Simulation summary

formula & symmetry & case & method & remark & result \\
\hline
MgRhCuZn & Pmmm & - & GGA-PBEsol & - & electronic DOS in a window of about ±0.2 eV centered on the Fermi energy 0.276 states/eV per atom; average electron speed at the Fermi level 6.637 10⁵ m/s; Voigt–Reuss–Hill shear modulus 60.01 GPa; VRH Young's modulus 156.7 GPa; isotropically averaged Drude plasma energy 5.552 eV; (ρλ)_avg over directions 12.47 10⁻¹⁶ Ω m² \\
HfSi2GeO8 & Cmm2 & 1.5 GPa & r²SCAN & - & longest Si–neighbour distance in the first coordination sphere 1.900 Å; ΔV/V -0.573 % \\
TiZrCGe & P-6m2 & - & r²SCAN & - & electronic DOS in a window of about ±0.2 eV centered on the Fermi energy 0.372 states/eV per atom \\
BaCuGe & P63/mmc & - & GGA-PBEsol & - & bulk modulus 52 GPa \\
Sr3CoO6 & C2/m & cell parameters taken from Ba3CoO6 & r²SCAN & - & DOS spin polarization near E_F -99.72 %; maximum local spin moment 1.732 μ_B \\
PtAg3 & Pm-3m & biaxial ε_∥ = +2%, (111) plane & r²SCAN & doubtful & average electron speed at the Fermi level 10.07 10⁵ m/s \\
MgHgSn2As2P2 & C2 & - & HSE & - & cell volume per atom 26.5 Å3/atom \\
Sc2YAl2N5 & R3m & +3% biaxial (0001) strain at constant perpendicular cell length & r²SCAN & without LO-TO splitting & maximum zone-center phonon frequency (no LO-TO splitting) 673 cm^-1 \\
Ga3AlNSb3 & Pm & - & HSE & - & ΔH_f -0.08 eV/atom \\
Hf6NiPt & Pm-3 & - & r²SCAN & - & theoretical band gap E_g 0.00 eV \\
TiHfTaSe6 & P3m1 & - & HSE & - & electronic DOS in a window of about ±0.2 eV centered on the Fermi energy 0.276 states/eV per atom \\
CdSiN2 & R-3m & cell parameters taken from CdCN2 & rSCAN & - & theoretical band gap E_g 0.00 eV \\